Q: What does r2SCAN give for H_O-doped rutile-type GeO2 (P42/mnm) at 1.04% O-site occupancy (7.5×10^20 cm^-3) (periodic array of neutral dopants, at the undoped r2SCAN lattice) (remark: the same calculation in HSE06 missed its lab check)?
A: The [m_opt(SOC) − m_opt(no SOC)]/m_opt(no SOC) for the rigid-band pristine host with the same number of electrons is 0.0 %.

Q: What does r2SCAN give for Ge (Fd-3m) with Mg on 3.12% of the Ge sites (1.4×10²¹ cm⁻³) (periodic array of neutral dopants, at the undoped r2SCAN lattice, conduction band edge taken at L) (remark: the same calculation in HSE06 missed its lab check)?
A: The relative change in the optical effective mass due to spin-orbit coupling for the undoped host at the same hole density in the rigid-band approximation is 7 %.

Task: estimate the r2SCAN result for bulk BAs (F-43m) in which C substitutes for 6.25% of the B (N_C = 2.3×10²¹ cm⁻³) (periodic array of neutral dopants, at the undoped r2SCAN lattice) (remark: the same calculation in HSE06 missed its lab check).
Answer: [m_opt(SOC) − m_opt(no SOC)]/m_opt(no SOC) for the rigid-band pristine host with the same number of electrons 0.0 %

Task: estimate the r2SCAN result for bulk GaSb (F-43m) in which C substitutes for 6.25% of the Sb (N_C = 1.1×10²¹ cm⁻³) (periodic array of neutral dopants, at the undoped r2SCAN+rVV10 lattice) (remark: the same calculation in HSE06 missed its lab check).
Answer: relative change in the optical effective mass due to spin-orbit coupling for the undoped host at the same hole density in the rigid-band approximation 29 %

Q: What does r2SCAN give for AlN (hexagonal, P63mc) with 2.78% O occupancy on the N site (1.3×10²¹ cm⁻³) (periodic array of neutral dopants, at the undoped r2SCAN lattice) (remark: the same calculation in HSE06 missed its lab check)?
A: The [m_opt(SOC) − m_opt(no SOC)]/m_opt(no SOC) for the rigid-band pristine host with the same number of electrons is 0.0 %.

Q: What does r2SCAN give for GaAlAs2 (P-4m2) with Te on 6.25% of the As sites (1.4×10²¹ cm⁻³) (ordered alloy, periodic array of neutral dopants, at the undoped r2SCAN lattice) (remark: the same calculation in HSE06 missed its lab check)?
A: The [m_opt(SOC) − m_opt(no SOC)]/m_opt(no SOC) for the rigid-band pristine host with the same number of electrons is 0.0 %.

Task: estimate the r2SCAN result for cubic SrTiO3 (Pm-3m) containing 1.0×10²¹ cm⁻³ substitutional La on Sr sites (6.25% site fraction) (periodic array of neutral dopants, at the undoped r2SCAN lattice) (remark: the same calculation in HSE06 missed its lab check; forms that distort the whole host were lower).
Answer: [m_opt(SOC) − m_opt(no SOC)]/m_opt(no SOC) for the rigid-band pristine host with the same number of electrons 1 %